First-principles data

powellite (calcium molybdenum oxide), Zr substituting for Ca (Zr<sub>Ca</sub>), 1 out of 4 by r2SCAN+rVV10 (remark: doubtful: the result may have an error that comes from the set-up or the analysis) → largest spin moment on one atom 0.479 μB
SnTa<sub>5</sub> (space group Cmmm, #65), (010) surface, 20.5 Å slab by DFT-r2SCAN → work function 4.99 eV
4H-stannic sulfide (space group P6<sub>3</sub>mc, #186), Pb substituting for Sn (Pb<sub>Sn</sub>), 1 out of 8 by r2SCAN+rVV10 → substitution energy 1.37 eV
AuBi<sub>4</sub>Pd (space group P2<sub>1</sub>/c, #14), (010) surface, 10.2 Å slab by vdW-DF2 (remark: doubtful: it includes the strain energy of another functional's geometry) → surface energy 0.37 J/m2
Al<sub>2</sub>S<sub>3</sub> (dialuminum trisulfide) (space group C2/m, #12), neutral Al-on-S antisite (Al<sub>S</sub>) (site 3 of 3), calculated in a cell of 60 atoms by r2SCAN+rVV10 → net spin moment of the cell 1 μB, largest spin moment on one atom 0.164 μB
BrCl<sub>2</sub>Rb (space group R-3m, #166), I substituting for Br (I<sub>Br</sub>), 1 out of 12 by SevenNet-0 (machine-learned potential) → substitution energy -0.12 eV
Mg<sub>15</sub>Si (space group P-6m2, #187), neutral vacant Mg site (Va<sub>Mg</sub>) (site 2 of 5), calculated in a cell of 48 atoms by DFT-PBEsol → density of states within about 0.4 eV of the Fermi level 0.406 states/eV per atom
MgV<sub>2</sub>O<sub>6</sub> (magnesium metavanadate) (space group C2/m, #12), Nb substituting for vanadium (Nb<sub>V</sub>), 1 out of 12 by MS1 (remark: doubtful: a label or description may not fit the structure that was computed) → computed widest gap near the Fermi level 2.913 eV, computed gap between filled and empty levels 2.913 eV
Ni<sub>3</sub>C (trinickel carbide) (space group P6<sub>3</sub>22, #182), (11-20) surface, 6.8 Å slab by PET-OMat-S (machine-learned potential) → surface energy 2.26 J/m2
Ag<sub>2</sub>AsS<sub>4</sub>Tl (space group I222, #23), (010) surface, 10.2 Å slab by SCAN+rVV10 → computed smallest direct gap 1.408 eV
AsS (arsenic(II) sulfide) (space group C2/m, #12), Br substituting for S (Br<sub>S</sub>), 1 out of 24 by vdW-DF2 (remark: doubtful: it includes the strain energy of another functional's geometry) → substitution energy 0.64 eV
CaAg3Ga3 (space group P21/m), (010) surface, 10.9 Å film by HSE12s (remark: doubtful: it includes the strain energy of another functional's geometry) → surface energy 0.73 J/m2